Simulation summary

formula, symmetry, system, method, remark, result
monoclinic Y2Zn2O5 (yttrium zinc oxide), C2/c, -, r2SCAN, -, net magnetization 0.0 μB per atom
orthorhombic LiO6SbW, Pbcn, -, r2SCAN, -, formation enthalpy -2.1 eV per atom
orthorhombic TiGaSn intermetallic, Pmmm, -, r2SCAN, -, calculated density 6.09 g/cm^3; ΔE vs. competing phases 153 meV atom⁻¹; cohesive energy per atom 3.82 eV per atom; total DOS at the Fermi energy 0.38 per eV per atom
tetragonal Ta2MoFe6 intermetallic, I41/amd, -, r2SCAN, -, largest atomic magnetic moment 2.52 Bohr magnetons; magnetization 1.38 T; magnitude of the spin polarisation of the Fermi-level density of states 27 %; energy change from FM to the most stable non-FM ordering 138 meV per magnetic atom
CsRe4O12, Im-3m, -, r2SCAN, -, cell volume per atom 13 Å³ per atom
VSb3S6, P21/m, -, r2SCAN+rVV10, -, largest atomic magnetic moment 1.71 Bohr magnetons; magnetization 0.00 T; energy change from FM to the most stable non-FM ordering -1 meV per magnetic atom
hexagonal Pt3CuIn2 intermetallic, P6/mmm, -, r2SCAN, -, cell volume per atom 19 Å³ per atom
tetragonal V9InSn2 intermetallic, P42/mmc, -, r2SCAN, -, K_0 114 GPa
orthorhombic Ni2Th7N5 (nickel thorium nitride), Cmmm, "(111) surface, NSP calculation", r2SCAN, -, surface energy γ 1.2 J/m^2
orthorhombic AgScMoO5 (silver scandium molybdenum oxide), Pnma, -, r2SCAN, -, cell volume per atom 15 Å³ per atom
cubic V7Mn8Si (vanadium manganese silicide), Pm-3m, -, r2SCAN, -, largest atomic magnetic moment 2.78 Bohr magnetons; magnetization 0.29 T; magnitude of the spin polarisation of the Fermi-level density of states 61 %
cubic Mn2WO4 (manganese tungsten oxide), Fd-3m, -, r2SCAN+U, -, modulus of rigidity (G) 26 GPa; Young's modulus 73 GPa
cubic TaOs3 intermetallic, Pm-3m, -, r2SCAN, -, modulus of rigidity (G) 180 GPa; Young's modulus 462 GPa
tetragonal Tl2NiF6 (thallium nickel fluoride), P42/mmc, -, HSE06, -, theoretical energy gap 3.3 eV
BaCd2(AsO4)2, R-3, -, r2SCAN, -, modulus of rigidity (G) 32 GPa; Young's modulus 81 GPa
Li2MoTe3, P-1, -, r2SCAN, -, formation enthalpy -0.7 eV per atom
orthorhombic NiPtTaTe2 (nickel platinum tantalum telluride), Pnma, -, r2SCAN+rVV10, -, net magnetization 0.0 μB per atom
LiFe(SO4)F, P-1, -, r2SCANh, the magnetic order is undecided, largest atomic magnetic moment 3.40 Bohr magnetons; magnetization 0.00 T; energy change from FM to the most stable non-FM ordering -7 meV per magnetic atom
cubic MoF3 (molybdenum fluoride), Pm-3m, -, r2SCAN+U, -, modulus of rigidity (G) 37 GPa; Young's modulus 100 GPa
KFeO2, Pbca, (010) surface, r2SCAN, -, surface energy γ 1.0 J/m^2
orthorhombic V2O5 (vanadium oxide), Imm2, (112) surface, r2SCAN, -, surface energy γ 0.4 J/m^2
orthorhombic Fe2GeMnOsTa(110) surface, Cmc21, -, r2SCAN+rVV10, -, electron work function 4.7 eV
CsScGeI6, F-43m, -, HSE06, -, theoretical energy gap 2.6 eV
tetragonal Sr4MgPdSi2 (strontium magnesium palladium silicide), I4/mcm, -, r2SCAN, -, net magnetization 0.0 μB per atom
NiZnP2, P-3m1, "(11-21) surface, no spin", r2SCAN, -, electron work function 4.6 eV
Cu2HgSn2O4, P-3m1, -, r2SCAN+rVV10, -, cell volume per atom 16 Å³ per atom
orthorhombic Be3Cr3Pt3Ru4V, Pmm2, -, r2SCAN, the magnetic order is undecided, net magnetization 0.2 μB per atom
rhombohedral Sr2N (strontium nitride), R-3m, (01-18) surface, r2SCAN+rVV10, -, surface energy γ 0.7 J/m^2
trigonal Sr2LaO3 (strontium lanthanum oxide), P-3m1, -, r2SCAN, -, formation enthalpy -3.0 eV per atom
La2SiO4, P1, -, r2SCAN, -, cell volume per atom 17 Å³ per atom
monoclinic FeMn2O9Sr2Y, P21/c, -, r2SCAN+U, the magnetic order is undecided, largest atomic magnetic moment 3.89 Bohr magnetons; magnetization 0.00 T; energy change from FM to the most stable non-FM ordering 0.0 meV per magnetic atom
orthorhombic YMgCo2 intermetallic, Pmma, -, r2SCAN, -, largest atomic magnetic moment 1.88 Bohr magnetons; magnetization 0.51 T; magnitude of the spin polarisation of the Fermi-level density of states 21 %; energy change from FM to the most stable non-FM ordering 6 meV per magnetic atom